Task: estimate the r²SCAN on HSE06 geometries result for the Zr_Al–Va_N pair in 2H-aluminum nitride (charge +1, spin 1/2, about Cs symmetry, nucleus: N with 4 Al at 1.90 to 1.96 Å and 1 Zr at 2.79 Å, 2.79 Å from the atom with the most spin).
Answer: quadrupole coupling eQVzz/h of ¹⁴N 0.68 MHz and net spin on the atom (in its Voronoi cell) 0.052 electrons

Q: What does r²SCAN on HSE06 geometries give for a Cu dopant on a B site in BN [F4̄3m, #216] (charge 0, spin 1, about C2v symmetry, nucleus: N with 4 B at 1.55 to 1.57 Å, 4.02 Å from the atom with the most spin, mean of 4 alike)?
A: The quadrupole coupling eQVzz/h of ¹⁴N is -0.15 MHz and the net spin on the atom (in its Voronoi cell) is 0.026 electrons.